Calculated properties

monoclinic FeAsP3 (C2/c, no. 15), H interstitial
functional: the study of a defect in HSE06 (on r2SCAN+rVV10's structures)
donor level below the CBM (HSE06): 0.43 eV
min(ET − EV, EC − ET) for the deepest defect level in HSE06: 0.43 eV

monoclinic WAlN3 (Cc, no. 9), H interstitial
functional: the study of a defect in HSE06 (on r2SCAN's structures)
donor level below the CBM (HSE06): 0.82 eV
min(ET − EV, EC − ET) for the deepest defect level in HSE06: 0.82 eV

NaLiO2 (P63/mmc), interstitial H
functional: the study of a defect in HSE06 (on r2SCAN's structures)
donor level below the CBM (HSE06): 3.09 eV
HSE06 acceptor ionisation energy of the defect, measured from the top of the valence band: 1.09 eV
min(ET − EV, EC − ET) for the deepest defect level in HSE06: 1.09 eV

LiMgH3 (R3c), Ca on Li's site
functional: the study of a defect in HSE06 (on r2SCAN's structures)
donor level below the CBM (HSE06): 0.34 eV
min(ET − EV, EC − ET) for the deepest defect level in HSE06: 0.34 eV

tetragonal Zn3K2S4 (P-4m2, no. 115), substitutional P impurity at the S site
functional: the study of a defect in HSE06 (on r2SCAN's structures)
donor level below the CBM (HSE06): 2.50 eV
HSE06 acceptor ionisation energy of the defect, measured from the top of the valence band: 0.74 eV
min(ET − EV, EC − ET) for the deepest defect level in HSE06: 0.74 eV

orthorhombic AgTe3I (Pmna, no. 53), H interstitial
functional: the study of a defect in HSE06 (on r2SCAN+rVV10's structures)
donor level below the CBM (HSE06): 0.92 eV
HSE06 acceptor ionisation energy of the defect, measured from the top of the valence band: 1.01 eV
min(ET − EV, EC − ET) for the deepest defect level in HSE06: 0.64 eV

orthorhombic CuPbBr3 (Cmcm, no. 63), H interstitial
functional: the study of a defect in HSE06 (on r2SCAN+rVV10's structures)
donor level below the CBM (HSE06): 1.16 eV
HSE06 acceptor ionisation energy of the defect, measured from the top of the valence band: 1.51 eV
min(ET − EV, EC − ET) for the deepest defect level in HSE06: 1.16 eV

orthorhombic AlCuTe2 (Pmc21, no. 26), H interstitial
functional: the study of a defect in HSE06 (on r2SCAN's structures)
donor level below the CBM (HSE06): 1.32 eV
HSE06 acceptor ionisation energy of the defect, measured from the top of the valence band: 0.38 eV
min(ET − EV, EC − ET) for the deepest defect level in HSE06: 0.38 eV

orthorhombic KCsS3 (Cmc21, no. 36), H interstitial
functional: the study of a defect in HSE06 (on r2SCAN+rVV10's structures)
donor level below the CBM (HSE06): 1.87 eV
HSE06 acceptor ionisation energy of the defect, measured from the top of the valence band: 1.47 eV
min(ET − EV, EC − ET) for the deepest defect level in HSE06: 1.03 eV

trigonal ThSrI6 (P-31c, no. 163), H interstitial
functional: the study of a defect in HSE06 (on r2SCAN+rVV10's structures)
donor level below the CBM (HSE06): 2.12 eV
HSE06 acceptor ionisation energy of the defect, measured from the top of the valence band: 1.96 eV
min(ET − EV, EC − ET) for the deepest defect level in HSE06: 1.96 eV

BaIn2O4 (Pnma), Sn on In's site
functional: a hydrogen-like model (on r2SCAN+rVV10's band mass)
remark: a hydrogen-like estimate
donor level below the CBM (HSE06): 0.02 eV
min(ET − EV, EC − ET) for the deepest defect level in HSE06: 0.02 eV

orthorhombic Cu2LiI3 (Imm2, no. 44), H interstitial
functional: the study of a defect in HSE06 (on r2SCAN+rVV10's structures)
donor level below the CBM (HSE06): 2.73 eV
HSE06 acceptor ionisation energy of the defect, measured from the top of the valence band: 0.71 eV
min(ET − EV, EC − ET) for the deepest defect level in HSE06: 0.71 eV

orthorhombic MgGeN2 (Pna21, no. 33), substitutional Mn impurity at the Mg site
functional: the study of a defect in HSE06 (on r2SCAN's structures)
donor level below the CBM (HSE06): 3.16 eV
min(ET − EV, EC − ET) for the deepest defect level in HSE06: 0.98 eV

InGaS3 (Cc), interstitial H
functional: the study of a defect in HSE06 (on r2SCAN's structures)
donor level below the CBM (HSE06): 0.34 eV
HSE06 acceptor ionisation energy of the defect, measured from the top of the valence band: 2.74 eV
min(ET − EV, EC − ET) for the deepest defect level in HSE06: 0.34 eV